{"formula": "PtPdSi2", "sg": "Cc", "xc": "DFT (LDA)", "remark": "doubtful: it includes the strain energy of another functional's geometry", "energy relative to the P21/m order [meV/atom]": 2.667}